[DFT-PBEsol] TiNbMoGe (P4mm): bulk resistivity × MFP, directional mean = 11.29 10⁻¹⁶ Ω m², (ρλ)_ab = 9.844 10⁻¹⁶ Ω m², ρ_0 × λ (∥ c) = 16.01 10⁻¹⁶ Ω m², Poisson's ratio from the Hill-averaged bulk and shear moduli = 0.303, isotropic aggregate V_P = 6.068 km/s, shear sound speed (polycrystalline) = 3.229 km/s
[DFT-PBEsol] NbRhPtAg (I-4m2): bulk resistivity × MFP, directional mean = 12.08 10⁻¹⁶ Ω m², (ρλ)_ab = 14.45 10⁻¹⁶ Ω m², ρ_0 × λ (∥ c) = 9.095 10⁻¹⁶ Ω m², Poisson's ratio from the Hill-averaged bulk and shear moduli = 0.322, isotropic aggregate V_P = 5.210 km/s, shear sound speed (polycrystalline) = 2.671 km/s
[DFT-PBEsol] LaPtSb (P3m1): bulk resistivity × MFP, directional mean = 27.01 10⁻¹⁶ Ω m², (ρλ)_ab = 31.71 10⁻¹⁶ Ω m², ρ_0 × λ (∥ c) = 20.83 10⁻¹⁶ Ω m², Poisson's ratio from the Hill-averaged bulk and shear moduli = 0.344, isotropic aggregate V_P = 3.710 km/s, shear sound speed (polycrystalline) = 1.809 km/s
[DFT-PBEsol] RuPt2Zn (P4/mmm): bulk resistivity × MFP, directional mean = 7.376 10⁻¹⁶ Ω m², (ρλ)_ab = 7.811 10⁻¹⁶ Ω m², ρ_0 × λ (∥ c) = 6.638 10⁻¹⁶ Ω m², Poisson's ratio from the Hill-averaged bulk and shear moduli = 0.348
[DFT-PBEsol] Ti2MoGa (P4/mmm): bulk resistivity × MFP, directional mean = 11.75 10⁻¹⁶ Ω m², (ρλ)_ab = 10.34 10⁻¹⁶ Ω m², ρ_0 × λ (∥ c) = 16.16 10⁻¹⁶ Ω m², Poisson's ratio from the Hill-averaged bulk and shear moduli = 0.324, isotropic aggregate V_P = 5.778 km/s, shear sound speed (polycrystalline) = 2.947 km/s
[DFT-PBEsol] Nb2VMo (P4/mmm): bulk resistivity × MFP, directional mean = 5.002 10⁻¹⁶ Ω m², (ρλ)_ab = 5.079 10⁻¹⁶ Ω m², ρ_0 × λ (∥ c) = 4.855 10⁻¹⁶ Ω m², Poisson's ratio from the Hill-averaged bulk and shear moduli = 0.404, isotropic aggregate V_P = 5.484 km/s, shear sound speed (polycrystalline) = 2.200 km/s
[DFT-PBEsol] NiCuAl2 (P-6m2): bulk resistivity × MFP, directional mean = 10.18 10⁻¹⁶ Ω m², (ρλ)_ab = 10.48 10⁻¹⁶ Ω m², ρ_0 × λ (∥ c) = 9.634 10⁻¹⁶ Ω m², Poisson's ratio from the Hill-averaged bulk and shear moduli = 0.285, isotropic aggregate V_P = 6.335 km/s, shear sound speed (polycrystalline) = 3.476 km/s
[DFT-PBEsol] MgMoRu2 (P4/mmm): bulk resistivity × MFP, directional mean = 13.14 10⁻¹⁶ Ω m², (ρλ)_ab = 10.21 10⁻¹⁶ Ω m², ρ_0 × λ (∥ c) = 30.77 10⁻¹⁶ Ω m², Poisson's ratio from the Hill-averaged bulk and shear moduli = 0.285, isotropic aggregate V_P = 5.787 km/s, shear sound speed (polycrystalline) = 3.173 km/s
[DFT-PBEsol] BaRhSi2 (R-3m): bulk resistivity × MFP, directional mean = 12.24 10⁻¹⁶ Ω m², (ρλ)_ab = 10.33 10⁻¹⁶ Ω m², ρ_0 × λ (∥ c) = 19.43 10⁻¹⁶ Ω m², Poisson's ratio from the Hill-averaged bulk and shear moduli = 0.313, isotropic aggregate V_P = 4.886 km/s, shear sound speed (polycrystalline) = 2.549 km/s
[DFT-PBEsol] BaZn2Ni (R3m): bulk resistivity × MFP, directional mean = 12.36 10⁻¹⁶ Ω m², (ρλ)_ab = 10.36 10⁻¹⁶ Ω m², ρ_0 × λ (∥ c) = 20.14 10⁻¹⁶ Ω m², Poisson's ratio from the Hill-averaged bulk and shear moduli = 0.354
[DFT-PBEsol] HfTiSi (I4/mmm): bulk resistivity × MFP, directional mean = 10.76 10⁻¹⁶ Ω m², (ρλ)_ab = 10.48 10⁻¹⁶ Ω m², ρ_0 × λ (∥ c) = 11.35 10⁻¹⁶ Ω m², total-energy difference E − E_P-62m = 31.28 meV per atom, Poisson's ratio from the Hill-averaged bulk and shear moduli = 0.287
[DFT-PBEsol] ScTiCuGa (P4mm): bulk resistivity × MFP, directional mean = 15.73 10⁻¹⁶ Ω m², (ρλ)_ab = 13.61 10⁻¹⁶ Ω m², ρ_0 × λ (∥ c) = 22.84 10⁻¹⁶ Ω m², Poisson's ratio from the Hill-averaged bulk and shear moduli = 0.339, isotropic aggregate V_P = 5.265 km/s, shear sound speed (polycrystalline) = 2.598 km/s
[DFT-PBEsol] Hf3Cu (P4/mmm): bulk resistivity × MFP, directional mean = 15.35 10⁻¹⁶ Ω m², (ρλ)_ab = 13.46 10⁻¹⁶ Ω m², ρ_0 × λ (∥ c) = 21.34 10⁻¹⁶ Ω m², Poisson's ratio from the Hill-averaged bulk and shear moduli = 0.310, isotropic aggregate V_P = 3.855 km/s, shear sound speed (polycrystalline) = 2.021 km/s
[DFT-PBEsol] PdAu2In (P4/mmm): bulk resistivity × MFP, directional mean = 9.507 10⁻¹⁶ Ω m², (ρλ)_ab = 9.302 10⁻¹⁶ Ω m², ρ_0 × λ (∥ c) = 9.944 10⁻¹⁶ Ω m², Poisson's ratio from the Hill-averaged bulk and shear moduli = 0.409, isotropic aggregate V_P = 3.616 km/s, shear sound speed (polycrystalline) = 1.421 km/s
[DFT-PBEsol] WVN (P3m1): bulk resistivity × MFP, directional mean = 5.704 10⁻¹⁶ Ω m², (ρλ)_ab = 6.044 10⁻¹⁶ Ω m², ρ_0 × λ (∥ c) = 5.126 10⁻¹⁶ Ω m², Poisson's ratio from the Hill-averaged bulk and shear moduli = 0.321, isotropic aggregate V_P = 6.141 km/s, shear sound speed (polycrystalline) = 3.151 km/s
[DFT-PBEsol] VCuGa2 (P4/mmm): bulk resistivity × MFP, directional mean = 16.78 10⁻¹⁶ Ω m², (ρλ)_ab = 17.51 10⁻¹⁶ Ω m², ρ_0 × λ (∥ c) = 15.49 10⁻¹⁶ Ω m², Poisson's ratio from the Hill-averaged bulk and shear moduli = 0.272, isotropic aggregate V_P = 5.704 km/s, shear sound speed (polycrystalline) = 3.192 km/s